Computed values

With optB88-vdW, we obtain for LaPdAl (P-6m2) (on the lattice of LaPdGa) a near-Fermi-level density of states (DOS, window half-width ≈ 0.2 eV) of 0.892 states/eV per atom and a Fermi-surface average of v<sub>F</sub> of 4.116 10⁵ m/s.

With LDA, we obtain for Sc2SiGeSe6 (R3) an atomic volume of 23.0 Å³/atom.